Simulation summary

| Compound | System | Theory | Remark | Result |
|---|---|---|---|---|
| Pca2_1 Hf0.5Zr0.5O2 (010) slab in vacuum (6 cation layers) | polarization along c, alternating Hf and Zr planes, 1 O replaced by NH per 27 Å² cell on each surface | r²SCAN+rVV10 | not checked against measurements; sensitive to the arrangement of H | mean cation–O bond length for 4-coordinate O on the lower-vacuum-level side 2.20 Å; mean Bader charge on O atoms coordinated by 4 cations on the lower-vacuum-level face -1.35 e |
| vacuum-separated HfO2 (111) slab containing 5 cation layers and constructed from the monoclinic structure (space group P21/c) | NH3 coverage of 1 per 49 Å² on each side | r²SCAN+rVV10 | not checked against measurements | mean d(M–O_4c) at the surface 2.20 Å; mean Bader charge of 4-coordinate oxygen at the surface -1.34 e |
| vacuum-separated ZrO2 (-111) slab containing 5 cation layers and constructed from the monoclinic structure (space group P21/c) | NH3 coverage of 3 per 44 Å² on each side | r²SCAN+rVV10 | not checked against measurements | mean d(M–O_4c) at the surface 2.19 Å; mean Bader charge of 4-coordinate oxygen at the surface -1.36 e; mean metal–ligand bond length of surface OH species attached to 1 metal centre 2.15 Å; mean net Bader charge of OH attached to 1 cation at the surface -0.73 e |